Al3FeMn4 [I4/mmm] | DFT (r2SCAN) | density ρ: 5.63 g/cm3 | E_compound − E_competing phases: 34 meV atom⁻¹ | cohesive energy: 3.76 eV/atom | density of states at the Fermi level: 0.59 per eV per atom